Calculated properties

cubic SrTiO3 (Pm-3m), +2% uniaxial strain along [001], other dimensions held by PBE → lowest optical phonon at the zone centre (negative if imaginary) -213.0 cm⁻¹
rhombohedral ordered Hg$_{0.5}$Mg$_{0.5}$Se$_{0.5}$Te$_{0.5}$ (R3m), +2.25% shear strain between [11-20] and [0001] by CHGNet 0.3.0+D3(BJ) (machine-learned potential) (remark: doubtful: it relaxed to a cell whose proportions differ from the given one's by over 8%) → lowest optical phonon at the zone centre (negative if imaginary) 15.90 cm⁻¹
monoclinic As$_{2}$Se$_{3}$ (C2/m), on the lattice of As2Te3 by rVV10 → lowest optical phonon at the zone centre (negative if imaginary) -51.12 cm⁻¹
trigonal AsGa$_{3}$P$_{2}$ (P3m1), at 8 GPa by PBEsol → lowest optical phonon at the zone centre (negative if imaginary) 53.47 cm⁻¹, mean electronic relative permittivity 10.81, long-wavelength refractive index (mean over directions) 3.288
HgZnPI (P3m1) by PBE+D3(BJ) → lowest optical phonon at the zone centre (negative if imaginary) 21.92 cm⁻¹
wurtzite GaP by PBEsol → lowest optical phonon at the zone centre (negative if imaginary) 74.16 cm⁻¹
trigonal ordered Ge$_{0.25}$Si$_{0.75}$ (P3m1), on the lattice of SnSi3 by PBE → lowest optical phonon at the zone centre (negative if imaginary) 99.89 cm⁻¹
tetragonal BiGa$_{3}$P$_{2}$ (I$\bar{4}$m2) by PBE → lowest optical phonon at the zone centre (negative if imaginary) 42.41 cm⁻¹
CsCl-type RuSi (Pm-3m), -3% uniaxial strain along [001] by PET-MAD-S 1.6 (machine-learned potential) → lowest optical phonon at the zone centre (negative if imaginary) 260.3 cm⁻¹
orthorhombic ReFeCoNi intermetallic (Pmmm) by SevenNet-0 (machine-learned potential) (remark: not the ground state) → lowest optical phonon at the zone centre (negative if imaginary) 103.3 cm⁻¹
BiSbSeTe$_{2}$, ultrathin sheet, +1.5% biaxial strain in its plane by WC → lowest optical phonon at the zone centre (negative if imaginary) 43.26 cm⁻¹
hexagonal vanadium molybdenum nitride (VMoN$_{2}$) (P$\bar{6}$m2), +1% biaxial strain in the (0001) plane by MACE-MPA-0 (machine-learned potential) → lowest optical phonon at the zone centre (negative if imaginary) 93.75 cm⁻¹
cubic tantalum titanium carbide (TaTi$_{3}$C$_{4}$) (Pm$\bar{3}$m) by SevenNet-0 (machine-learned potential) → lowest optical phonon at the zone centre (negative if imaginary) 144.7 cm⁻¹
orthorhombic hafnium tin oxide (Hf$_{2}$SnO$_{6}$) (Immm) by SevenNet-0 (machine-learned potential) → lowest optical phonon at the zone centre (negative if imaginary) -137.4 cm⁻¹
tetragonal ordered W$_{0.75}$Mo$_{0.25}$S$_{3}$ (P4/mmm) by PET-MAD-S 1.6 (machine-learned potential) → lowest optical phonon at the zone centre (negative if imaginary) -56.75 cm⁻¹
monoclinic AsGaP$_{2}$Sb$_{2}$ (Cm) by PET-OMat-S (machine-learned potential) → lowest optical phonon at the zone centre (negative if imaginary) 33.31 cm⁻¹
KPbIClBr (Pmmm) by LDA → lowest optical phonon at the zone centre (negative if imaginary) -73.26 cm⁻¹
rhombohedral lithium aluminum sulfide (LiAlS$_{2}$) (R$\bar{3}$m) by optB88-vdW → lowest optical phonon at the zone centre (negative if imaginary) 182.5 cm⁻¹
monoclinic ordered Y$_{3}$Sc$_{0.5}$Al$_{0.5}$N$_{4}$ (C2/m) by SevenNet-l3i5 (machine-learned potential) → lowest optical phonon at the zone centre (negative if imaginary) -77.17 cm⁻¹
alpha-quartz GeO2 (P3121) by SevenNet-l3i5+D3(BJ) (machine-learned potential) → lowest optical phonon at the zone centre (negative if imaginary) 117.2 cm⁻¹
L12 PdAu3 (Pm-3m) by PBEsol → lowest optical phonon at the zone centre (negative if imaginary) 96.75 cm⁻¹
orthorhombic tantalum tungsten oxide (TaWO$_{4}$) (Cmmm) by PET-MAD-S 1.6 (machine-learned potential) → lowest optical phonon at the zone centre (negative if imaginary) 118.4 cm⁻¹
HfNb3O8 (I-42m) by SevenNet-l3i5 (machine-learned potential) → lowest optical phonon at the zone centre (negative if imaginary) -82.11 cm⁻¹
10H-CSi (P3m1), +3.6% biaxial strain in the (0001) plane, other dimensions held by PBEsol → lowest optical phonon at the zone centre (negative if imaginary) 89.14 cm⁻¹, mean electronic relative permittivity 7.409; vs experiment: unstrained CSi (3C, F-43m): electronic permittivity 6.5